DFT results

## AlO$_4$W (C2/m, No. 12)
hybrid DFT (HSE06) results
calculated direct band gap: 2.39 eV
ρ: 7.73 g/cm3
formation energy with respect to competing phases: -15 meV atom⁻¹
measured: density = 7.69 g/cm³ (single crystal)

## CuN2I (Pmn21)
hybrid DFT (HSE06) results
calculated direct band gap: 3.16 eV

## KNbF$_6$ (potassium hexafluoroniobate) (R3m, No. 160)
DFT (PBE) results
calculated direct band gap: 5.60 eV

## Li$_2$O$_6$SiTe (P$\bar{3}$1c, No. 163)
hybrid DFT (HSE06) results
calculated direct band gap: 5.98 eV

## ScMoF6 (P4/mmm)
DFT (PBE) results
calculated direct band gap: 1.99 eV

## CaTiF$_6$ (calcium hexafluorotitanate) (Fm$\bar{3}$m, No. 225)
hybrid DFT (HSE06) results
calculated direct band gap: 7.06 eV

## AlSbTe (Pmc2$_1$, No. 26)
r2SCANh results
calculated direct band gap: 2.28 eV
ρ: 4.35 g/cm3

## Cu$_2$MgO$_4$Ti (C2/m, No. 12)
hybrid DFT (HSE06) results
calculated direct band gap: 2.15 eV

## Co2IO6 (P-31c)
hybrid DFT (HSE06) results
calculated direct band gap: 3.49 eV

## At$_4$Ba$_4$ClN (I222, No. 23)
hybrid DFT (HSE06) results
calculated direct band gap: 2.59 eV

## ullmannite-type BiIrSe
hybrid DFT (HSE06) results
calculated direct band gap: 1.62 eV

## CrLaS$_3$ (Pnma, No. 62)
hybrid DFT (HSE06) results
calculated direct band gap: 1.28 eV

## K$_2$TiF$_6$ (potassium fluorotitanate) (Fm$\bar{3}$m, No. 225)
PBE0 results
calculated direct band gap: 8.21 eV
ρ: 2.66 g/cm3
formation energy with respect to competing phases: 29 meV atom⁻¹
measured: K2TiF6 (trigonal, P-3m1): density = 3.012 g/cm³

## CN$_4$Na$_2$O (R3m, No. 160)
DFT (r2SCAN) results
calculated direct band gap: 4.28 eV

## O$_4$RbSrTa (P4/nmm, No. 129)
hybrid DFT (HSE06) results
calculated direct band gap: 3.87 eV
ρ: 6.37 g/cm3

## Al$_2$Ga$_2$SeTe$_3$ (P3m1, No. 156)
hybrid DFT (HSE06) results
calculated direct band gap: 1.54 eV